{"formula": "elementary step CH2N* → CH2* + N* on the Al/Cu-terminated θ-CuAl2(101) surface", "xc": "rev-vdW-DF2", "breaking C-N bond distance at the TS [Å]": 2.19, "magnitude of the TS imaginary frequency with the slab atoms held fixed [cm^-1]": 481, "net Bader charge of the adsorbate at the transition state [e]": -2.69, "ΔZPE‡ (forward) [eV]": -0.12}